Simulation summary

Compound, Symmetry, Case, Functional, Result
monoclinic Ag5Se2Cl, C2/m, "+2.4% biaxial strain in (001), no Poisson relaxation", r2SCAN0, calculated band gap 2.43 eV
orthorhombic Ge4SiC3, Pmm2, -, HSE06, calculated smallest direct gap 1.212 eV
orthorhombic Zr2NbC2, Immm, -, GAM, volume per atom 14.5 Å3/atom
orthorhombic Al4Ga2P3Sb3, Pmm2, -, HSE06, enthalpy of formation -0.38 eV atom⁻¹